Computed values

compound, space group, theory, ρ(300 K) for 8 nm × 8 nm wire [micro-ohm cm]
ScTi2N3, P-3m1, GGA-PBEsol, 29.8
intermetallic Ca₂Mg₂Cu₆Zn₉, R3̄m, GGA-PBEsol, 25.8
cesium chloride Cs₂Cl, P3̄m1, GGA-PBEsol, 41.5
intermetallic Sc₂Au₃Ga₅, Cmc2₁, GGA-PBEsol, 27.4
WC-type vanadium(III) nitride, -, GGA-PBEsol, 67.4
intermetallic RbAg₃Au₂, P6/mmm, GGA-PBEsol, 15.0
Ru₄RhPdAg₆Zn₃Ge₂Si, P4mm, GGA-PBEsol, 16.7
ZrSi₂ (zirconium disilicide), P4₂/nmc, GGA-PBEsol, 37.6
sodium calcium lanthanum nitride Na₅Ca₂LaN₂, R3̄m, GGA-PBEsol, 17.6
Ti₂AlC MAX phase, P6₃/mmc, GGA-PBEsol, 16.8
SiB₄As₃, I4̄2m, GGA-PBEsol, 29.9
ScTi2B6, P6/mmm, GGA-PBEsol, 18.5
CsCl-type CaPd, Pm3̄m, GGA-PBEsol, 18.9
Ni2InP, Pmmn, GGA-PBEsol, 24.2
sodium palladium oxide Na₄Pd₂O, P4/nmm, GGA-PBEsol, 19.9
Ca₂PtInGaAs₃, P3m1, GGA-PBEsol, 151.5
Hf3Ti2SnB8, P-6m2, GGA-PBEsol, 25.4